Simulation summary

## Nb3MoS5Se3 (Pm)
PBE+D3(BJ) results
heat of formation: -1.0 eV per atom

## Sc2In2AlN5 (Cm)
PET-OMat-S+D3(BJ) (machine-learned potential) results
heat of formation: -1.0 eV per atom

## CuAlO2 (P4mm)
LDA results
heat of formation: -1.6 eV per atom

## NiHgF3 (Pm-3m)
GGA-PBEsol results
heat of formation: -1.2 eV per atom